formula & case & method & result \\
\hline
wurtzite AlN with an In cation site fraction of 25% and every dopant column along c fully occupied & stress-free, Al36In12N48 cell & r2SCAN+rVV10 & average volume per cation 22.98 Å³; lattice parameter ratio c/a 1.606; internal parameter u averaged over the cell 0.3811 \\
layered hexagonal (held flat) GaN with Ca on 12.5% of the cation sites and compensating vacancies on 4.17% of the N sites & stress-free, one quasi-random Ga42Ca6N46 cell & r2SCAN+rVV10 & average volume per cation 23.15 Å³; lattice parameter ratio c/a 1.383 \\
wurtzite-type Al$_{0.75}$Sc$_{0.25}$N with calcium substituted on 4.17% and zirconium on 4.17% of the cation sites & stress-free, one quasi-random Al32Sc12Zr2Ca2N48 cell, lowest unconstrained path found for polarization reversal in 48 formula units & r2SCAN+rVV10 & transition-state cell volume normalized per cation site 23.41 Å³; c/a at the transition state 1.488; theoretical bandgap energy (at the transition state) 2.94 eV \\
polar orthorhombic (Pca21) ZrO2 with Ga on 3.12% of the cation sites, Sc on 3.12% of the cation sites and compensating vacancies on 1.56% of the O sites & stress-free, one quasi-random Zr30GaScO63 cell, uniform polarization reversal with oxygen crossing the cation planes, through Pbcm & r2SCAN+rVV10 & transition-state cell volume normalized per cation site 32.97 Å³; theoretical bandgap energy (at the transition state) 3.85 eV \\